Calculated properties

* AuBiInNi3 [P3m1], Hg_In, 1 out of 6: HSE06 density of states within about 0.4 eV of the Fermi level 0.365 states/eV per atom
* Heusler TiCo2Al [Fm-3m], Ge substituting for Al, 1 in 8: LDA density of states within about 0.4 eV of the Fermi level 0.707 states/eV per atom, spin polarisation near the Fermi level 18.51 %, net spin moment of the cell 7.272 μB, largest spin moment on one atom 0.529 μB
* ordered Cr6Al0.5Ga0.5Ge [Fm-3]: PBEsol density of states within about 0.4 eV of the Fermi level 0.695 states/eV per atom, energy of mixing from Cr6GaGe and Cr6AlGe in the Pm-3 structure -1.008 meV/atom
* CoGe2Si2W [P4/mmm]: PBEsol density of states within about 0.4 eV of the Fermi level 0.373 states/eV per atom, shear modulus (Hill average) 102.5 GPa, Young's modulus (Hill average) 259.4 GPa, elastic constant C11 323.8 GPa, elastic constant C12 126.9 GPa, elastic constant C13 103.0 GPa
* Pt2Si [I4/mmm]: HISS density of states within about 0.4 eV of the Fermi level 0.211 states/eV per atom
* Al2FeMgRh4 [P4/mmm], neutral V_Fe, supercell of 32 atoms: PBEsol density of states within about 0.4 eV of the Fermi level 0.438 states/eV per atom, spin polarisation near the Fermi level 7.71 %, net spin moment of the cell 12.38 μB, largest spin moment on one atom 3.180 μB
* La2Rh3Si4Zn [P-4m2]: MS-B86bl density of states within about 0.4 eV of the Fermi level 0.609 states/eV per atom
* IrZr [P21/m], neutral Zr_Ir (14-fold site), supercell of 32 atoms: PBEsol density of states within about 0.4 eV of the Fermi level 0.635 states/eV per atom
* CsHfTe5U [Pmma]: LDA density of states within about 0.4 eV of the Fermi level 1.008 states/eV per atom, spin polarisation near the Fermi level 73.13 %, largest spin moment on one atom 1.787 μB
* Cr3IrV4 [P4/mmm], Zr_V, 1 out of 16: PBEsol density of states within about 0.4 eV of the Fermi level 0.647 states/eV per atom
* InMgSc2 [Fm-3m]: LDA density of states within about 0.4 eV of the Fermi level 0.810 states/eV per atom
* ZrCu4Al [F-43m], Sn substituting for Al, 1 in 4: r2SCAN density of states within about 0.4 eV of the Fermi level 0.583 states/eV per atom
* PSb [P-1], neutral P_Sb, supercell of 36 atoms: r²SCAN+D3(BJ) (remark: doubtful: the cells may differ in a second way, such as a distortion that only some of them made, so their differences needn't come from the stated change) density of states within about 0.4 eV of the Fermi level 0.137 states/eV per atom
* Mg15Sb [P-6m2]: PBEsol density of states within about 0.4 eV of the Fermi level 0.411 states/eV per atom
* LaSc2Ga2 [I4/mmm], neutral Sc vacancy, 25-atom cell: PBEsol density of states within about 0.4 eV of the Fermi level 1.070 states/eV per atom
* MnSi2Zr6 [P31m]: PBEsol density of states within about 0.4 eV of the Fermi level 1.002 states/eV per atom